Within r²SCAN, Pca2₁ Hf0.5Zr0.5O2 with 6.25% C on the cation sites (stress-free, one Hf15Zr15C2O64 SQS, homogeneous ferroelectric reversal, oxygen shifting across the cation planes via the Pbcm phase) (remark: the same calculation in r2SCAN+rVV10 missed its lab check; real films switch at far lower fields) is found to have an Ec (intrinsic, max. path slope, forward) of 28.9 MV/cm and an ideal coercive field from the steepest point of the switching energy profile, backward of 47.5 MV/cm. gaseous BMe2(CH2tBu) (name: dimethyl(neopentyl)borane) was studied in binary-encounter-Bethe (BEB) theory on Hartree-Fock orbitals with an ωB97M-V threshold (remark: not checked against measurements), where its σ_ion (total, electron impact, 12 eV) equals 0.280 Å², its σ_ion (total, electron impact, 15 eV) equals 1.78 Å², its σ_ion (total, electron impact, 20 eV) equals 6.54 Å², its σ_ion (total, electron impact, 30 eV) equals 13.7 Å², its σ_ion (total, electron impact, 50 eV) equals 19.6 Å² and its σ_ion (total, electron impact, 70 eV) equals 20.9 Å². Within r2SCAN with HSE06 band edges, gold in an interstitial position in monoclinic HfO2 [P2_1/c, no. 14] (remark: a lower state may be missing; spin-orbit coupling matters here, and is left out; less sure for a partly filled d or f shell; the carriers may be the host's own; the host's gap may be too narrow) is found to have a charge-state transition level (-1/+1) referenced to the VBM of 3.67 eV and a charge-state transition level (-1/+1) under the CBM of 2.01 eV. Within rev-vdW-DF2, a parallel bilayer of boron phosphide on WS2 in AbA Ab stacking (sites labeled bottom to top, uppercase for anions and lowercase for cations, strained to the same lattice parameter) (remark: not checked against measurements; sensitive to the choice of valence shells) is found to have an energy relative to AbA Bc stacking of 44.95 meV per unit cell and a d_int (distance between the layers' facing atomic planes) of 3.608 Å. CH4 on the Si-terminated (110) surface of Mo5Si3 was studied in optB88-vdW//rev-vdW-DF2 (remark: the same calculation in rev-vdW-DF2 missed its lab check), where its adsorption energy, with more negative values meaning stronger binding equals -0.19 eV. Within HSE06-D3(BJ)//r2SCAN+rVV10, the reaction Ca* + NH3(g) → Ca(NH3)* at a top Ca atom (originally bonded to 7 F) on CaF2 (111) (surface unit cell of 1.52 nm²) (remark: not checked against measurements) is found to have a ligand-uptake reaction energy of -0.63 eV. Tetrakis(dimethylamido)hafnium adsorbed on a full inhibitor layer of hexanethiol (bound by HexSH → C6H13S* + ½ H2; 6.1 per nm²) on Cu (111), bare (surface cell area 1.48 nm², p = 10 Pa) was studied in transition-state theory on optB88-vdW//r2SCAN+rVV10 (remark: not checked against measurements; with estimated vibrations), where its log10 of the equilibrium fractional coverage by the intact molecule at 250 °C, ignoring reactions equals -10.0. the reaction 3 IrCp(CO)2(g) + 5/2 SiH2Cl2(g) → Ir3Si(s) + 3 CpH(g) + 3/2 SiCl2(g) + 6 CO(g) + 2 HCl(g) was studied in RPBE//rev-vdW-DF2 (remark: this method missed its lab check, putting depositions too far uphill), where its electronic energy change of the reaction, ΔE equals 5.69 eV, its free energy of reaction, ΔGr, at 200 °C and a partial pressure of 1 bar for each gas equals 0.61 eV, its free energy of reaction, ΔGr, at 300 °C and a partial pressure of 1 bar for each gas equals -0.38 eV and its free energy of reaction, ΔGr, at 400 °C and a partial pressure of 1 bar for each gas equals -1.35 eV. the dissociative attachment process e + RuH2(PF3)3 → H + RuH(PF3)3⁻ in the gas phase was studied in B2GP-PLYP-D3(BJ)//ωB97X-D3(BJ) (remark: not checked against measurements), where its 0 K thermochemical threshold energy equals -0.14 eV. Within DD-RSH-CAM, a strontium-on-germanium substitution in zinc blende Ge0.5Si0.5 (remark: not converged with the cell's size) is found to have a ZPL energy for electron capture by the 0 charge state of 0.59 eV, a structural relaxation energy after a defect of charge 0 captures an electron of 0.15 eV, an average phonon energy for electron capture in charge state 0 of 24 meV, a lower bound on the HR factor for electron capture at charge 0 of 6.2, a classical electron capture barrier for charge state 0 of 0.32 eV and an emission maximum assuming radiative electron capture by a center of charge 0 of 0.44 eV. SiH2Cl2* on mixed Ru/Si-terminated RuSi(110) (CsCl structure) was studied in rev-vdW-DF2 (remark: this method missed its lab check on binding energies; some starts fell apart, so it may be short-lived), where its adsorption Gibbs free energy ΔG_ads(T, p) at T = 200 °C and p = 10 Pa, harmonic approximation equals -0.46 eV, its adsorption Gibbs free energy ΔG_ads(T, p) at T = 300 °C and p = 10 Pa, harmonic approximation equals -0.21 eV and its adsorption Gibbs free energy ΔG_ads(T, p) at T = 400 °C and p = 10 Pa, harmonic approximation equals 0.05 eV. the reaction Ti(C2H4)(CH3)Cl2* → Ti(CH3)Cl2* + C2H4* on Al-terminated γ-TiAl(110) was studied in r2SCAN+rVV10//rev-vdW-DF2 (remark: this method puts whole depositions too far uphill; the energy of spin polarization is rev-vdW-DF2's; the slab's lower magnetic state isn't used), where its reaction energy E_rxn, non-interacting separate adsorbates equals 0.51 eV.